Simulation summary

| Formula | System | Functional | Remark | Result |
|---|---|---|---|---|
| Cu2O(100) with 5.6 bridging OH/nm² (model of native copper oxide) | MoF6 adsorbed, 1.43 nm² cell | transition-state theory on HSE06-D3(BJ)//r2SCAN+rVV10 | not checked against measurements; a structure isn't fully relaxed; an electron probably moves on adsorption; its electronic state is in doubt; the adsorbed molecule is an ion | Arrhenius activation energy of molecular desorption (250 °C) 1.32 eV; log10 of the rate constant of molecular desorption in s⁻¹ (150 °C) -0.9; log10 of the rate constant of molecular desorption in s⁻¹ (250 °C) 2.2; log10 of the rate constant of molecular desorption in s⁻¹ (350 °C) 4.2; log10 of the rate constant of molecular desorption in s⁻¹ (450 °C) 5.6 |
| amorphous Si3N4 film surface with NH2 and NH site densities of 4.3 and 4.3 nm⁻², respectively | bis(2,4-dimethylpentadienyl)ruthenium adsorbed on a full inhibitor layer of acetic acid (bound by AcOH + NH2* → C2H3O2* + NH3; 4.3 per nm²), 1.16 nm² cell | transition-state theory on HSE06-D3(BJ)//r2SCAN+rVV10 | not checked against measurements; one patch of a glass that a learned potential made; the slab has a lower form; with estimated vibrations | Arrhenius activation energy of molecular desorption (250 °C) 0.66 eV; log10 of the rate constant of molecular desorption in s⁻¹ (150 °C) 11.1; log10 of the rate constant of molecular desorption in s⁻¹ (250 °C) 12.6 |
| amorphous HfO2 with 6.7 OH per 100 Å² of surface | (cyclopentadienyl)tris(dimethylamido)hafnium adsorbed on a full inhibitor layer of methanesulfonic acid (bound by MeSO3H + OH* → CH3SO3* + H2O; 4.2 per nm²), less one molecule per cell,, 1.19 nm² cell | transition-state theory on ωB97M-V//r2SCAN+rVV10 | not checked against measurements; one patch of a glass that a learned potential made; the reference layer relaxed to a lower form; with estimated vibrations | Arrhenius activation energy of molecular desorption (250 °C) 0.93 eV; log10 of the rate constant of molecular desorption in s⁻¹ (150 °C) 8.1; log10 of the rate constant of molecular desorption in s⁻¹ (250 °C) 10.2; log10 of the rate constant of molecular desorption in s⁻¹ (350 °C) 11.6 |
| bare Ru(0001) | RuO4 adsorbed on a full inhibitor layer of iodoethane (bound by EtI → C2H4* + I* + ½ H2; 2.5 per nm²), 1.57 nm² cell | transition-state theory on r2SCAN+rVV10 | not checked against measurements; the inhibitors move aside, over an unknown barrier; with estimated vibrations | Arrhenius activation energy of molecular desorption (250 °C) 3.34 eV; log10 of the prefactor of molecular desorption in s⁻¹ (250 °C) 17.7; log10 of the rate constant of molecular desorption in s⁻¹ (150 °C) -22.1; log10 of the rate constant of molecular desorption in s⁻¹ (250 °C) -14.4; log10 of the rate constant of molecular desorption in s⁻¹ (350 °C) -9.3 |
| amorphous Al2O3 with 7.2 OH per nm² | isopropoxodimethylaluminium adsorbed, 1.11 nm² cell | transition-state theory on optB88-vdW//r2SCAN+rVV10 | not checked against measurements; includes a surface proton's move; one patch of a glass that a learned potential made; the slab has a lower form | Arrhenius activation energy of molecular desorption (250 °C) 2.43 eV; log10 of the rate constant of molecular desorption in s⁻¹ (150 °C) -7.8; log10 of the rate constant of molecular desorption in s⁻¹ (250 °C) -2.2; log10 of the rate constant of molecular desorption in s⁻¹ (350 °C) 1.5; log10 of the rate constant of molecular desorption in s⁻¹ (450 °C) 4.2 |
| dried amorphous SiO2, with strained, exposed Si and 1.4 free OH per nm² | MoCl5 adsorbed on a full inhibitor layer of aniline (bound by aniline → C6H6N* + H*; 1.4 per nm²), 1.45 nm² cell | transition-state theory on rev-vdW-DF2//r2SCAN+rVV10 | not checked against measurements; one patch of a glass that a learned potential made; the slab has a lower form; with estimated vibrations | Arrhenius activation energy of molecular desorption (400 °C) 0.89 eV; log10 of the rate constant of molecular desorption in s⁻¹ (250 °C) 9.3; log10 of the rate constant of molecular desorption in s⁻¹ (400 °C) 11.2; log10 of the rate constant of molecular desorption in s⁻¹ (550 °C) 12.4 |
| bare tungsten(110) | Si2Cl6 adsorbed on a full inhibitor layer of (dimethylamino)trimethylsilane (bound by SiMe3(NMe2) → SiC5H14N* + ½ H2; 2.0 per nm²), less one molecule per cell,, 1.48 nm² cell | transition-state theory on rev-vdW-DF2//r2SCAN+rVV10 | not checked against measurements; its electronic state is in doubt; with estimated vibrations | Arrhenius activation energy of molecular desorption (400 °C) 0.65 eV; log10 of the rate constant of molecular desorption in s⁻¹ (250 °C) 10.6; log10 of the rate constant of molecular desorption in s⁻¹ (400 °C) 12.0; log10 of the rate constant of molecular desorption in s⁻¹ (550 °C) 12.9 |
| bare molybdenum(110) | methanethiol adsorbed, 1.12 nm² cell | transition-state theory on optB88-vdW//r2SCAN+rVV10 | not checked against measurements | Arrhenius activation energy of molecular desorption (250 °C) 1.47 eV; log10 of the rate constant of molecular desorption in s⁻¹ (150 °C) -0.4; log10 of the rate constant of molecular desorption in s⁻¹ (250 °C) 3.0; log10 of the rate constant of molecular desorption in s⁻¹ (350 °C) 5.2; log10 of the rate constant of molecular desorption in s⁻¹ (450 °C) 6.9 |